Calculated properties

At the r2SCAN+U level, FeCrO$_4$H$_2$ (Cc, No. 9) shows a maximal altermagnetic spin-splitting energy of 0.27 eV, a mean altermagnetic spin-splitting energy ⟨ΔE⟩ of 0.045 eV and an energy of the lowest non-altermagnetic order relative to the lowest altermagnetic order of 7.3 meV per magnetic atom.

At the PBE level, Mn$_2$LiF$_5$ (P-1, No. 2) shows a magnetic moment of 0.0 μ_B/atom.

According to r2SCAN+U, schafarzikite (FeSb$_2$O$_4$) has a magnetic moment of 0.0 μ_B/atom.

At the r2SCAN+D4 level, SO2Cl2 (Fdd2) shows a formation enthalpy of -0.9 eV atom⁻¹.

According to r2SCAN+rVV10, Cr$_2$CCl$_2$ (P-3m1, No. 164) has a formation enthalpy of -0.9 eV atom⁻¹.

According to r²SCAN, Cr$_5$Fe$_3$Co$_4$S$_{16}$ (P2, No. 3) has a calculated energy gap of 0.0 eV.

According to r2SCAN+rVV10, Ni$_3$KSe$_6$ (P-31m, No. 162) has a V/N of 25 Å³ per atom.

At the r²SCAN level, scandium tantalate (ScTaO$_4$) (Cmmm, No. 65) shows a magnetic moment of 0.0 μ_B/atom.

According to r²SCAN, Ga$_5$Ir$_4$Li$_9$ (P-3m1, No. 164) has a V/N of 13 Å³ per atom.

At the r²SCAN level, PdXe$_2$F$_2$ (I4/mmm, No. 139) shows a maximum on-site magnetic moment of 0.07 μB, a magnetization of 0.01 T, an absolute value of the spin polarization at E$_F$ of 72 % and an energetic preference for ferromagnetism over the lowest-lying alternative ordering of 6 meV per magnetic atom.

According to r²SCAN, Cr$_5$Mg$_2$S$_7$ (Cm, No. 8) has a maximum on-site magnetic moment of 3.45 μB, a magnetization of 0.00 T, an absolute value of the spin polarization at E$_F$ of 0.0 % and an energetic preference for ferromagnetism over the lowest-lying alternative ordering of -27 meV per magnetic atom.

According to r²SCAN, MgFeAs (Pnma) has a magnetic moment of 0.0 μ_B/atom.

At the r²SCAN level, Pt$_7$Rh$_2$B (P-6m2, No. 187) shows a magnetic moment of 0.0 μ_B/atom.

According to HSEsol, Mg3ZnSe4 (P-43m) has a V/N of 25 Å³ per atom.

At the r2SCAN+U level, ferroferric oxide (Fe$_3$O$_4$) (Cmc2$_1$, No. 36) shows a maximum on-site magnetic moment of 3.90 μB, a magnetization of 0.67 T and an energetic preference for ferromagnetism over the lowest-lying alternative ordering of -94 meV per magnetic atom. In the lab, Fe3O4 (Fd-3m) shows an ordered moment of 3.6 μB (single crystal, for Fe, 298 K, B (octahedral) site, possibly 1.2% Ti, room temperature uncertain). In the lab, Fe3O4 (inverse spinel, Fd-3m) shows a saturation magnetisation of 0.603 T (saturation).

According to r2SCAN+rVV10, BiNa$_2$As (P2$_1$/c, No. 14) has a bulk modulus B of 24 GPa.